Task: estimate the r2SCAN+rVV10 result for ZrO2 with the monoclinic P21/c structure, Y acceptors on 18.8% of the cation sublattice, O-site vacancies (4.69%) providing charge compensation (fully relaxed Zr26Y6O61 supercell, one special quasi-random structure).
Answer: short lattice constant of the pseudocubic cell 5.204 Å, intermediate pseudocubic lattice parameter 5.235 Å and maximum pseudocubic lattice parameter 5.341 Å

Q: What does r²SCAN give for Sc:Hf0.5Zr0.5O2 in the antipolar Pbca phase, 6.25 cation% Sc, with compensating V_O on 1.56% of O sites (on a (111) polar-phase template at -1% epitaxial strain, in its own energetically favored orientation, one Hf15Zr15Sc2O63 quasirandom configuration) (remark: not checked against measurements)?
A: The short lattice constant of the pseudocubic cell is 5.009 Å, the intermediate pseudocubic lattice parameter is 5.081 Å and the maximum pseudocubic lattice parameter is 5.223 Å.

Task: estimate the GGA-PBEsol result for Hf0.5Zr0.5O2 in the antipolar Pbca structure, dual-substituted on the cation sublattice with 12.5% In and 12.5% Nb (fully relaxed Hf12Zr12In4Nb4O64 supercell, one special quasi-random structure) (remark: not checked against measurements).
Answer: short lattice constant of the pseudocubic cell 4.997 Å, intermediate pseudocubic lattice parameter 5.059 Å and maximum pseudocubic lattice parameter 5.225 Å

Task: estimate the r²SCAN result for oxygen-deficient antipolar Pbca ZrO2 with cation fractions of 12.5% Al and 6.25% Si compensated by vacancies at 3.12% of the oxygen positions (fully relaxed Zr26Al4Si2O62 supercell, one special quasi-random structure) (remark: not checked against measurements).
Answer: short lattice constant of the pseudocubic cell 5.009 Å, intermediate pseudocubic lattice parameter 5.059 Å and maximum pseudocubic lattice parameter 5.157 Å